Simulation summary

reaction Mo(N(CH3)2)4* → Mo(N(CH3)2)3* + N(CH3)2* on Mo(110) precovered with 3.4 N(CH3)2 per nm², 1.75 nm² surface supercell | r²SCAN+rVV10//rev-vdW-DF2 (remark: the same calculation in rev-vdW-DF2 missed its lab check on clean surfaces' barriers) | activation barrier from the adsorbed reactant: 0.36 eV | energy of the transition state relative to the gas-phase reactant: -0.91 eV | energy of the transition state less that on the clean surface, both relative to the gas: 3.44 eV
ligand-dissociation step Ru(CH3C(CH)C(CH2)CH3)* ⟶ Ru* + CH3C(CH)C(CH2)CH3* at the Ru(10-11) surface | RPBE//rev-vdW-DF2 | activation barrier from the adsorbed reactant: 0.54 eV
the reaction CCHCHCCHCHC* → CCHCHCCHCC* + H* on Rh(211) | r²SCAN+rVV10//rev-vdW-DF2 (remark: the same calculation in rev-vdW-DF2 missed its lab check; the slab's lower magnetic state isn't used) | activation barrier from the adsorbed reactant: 1.23 eV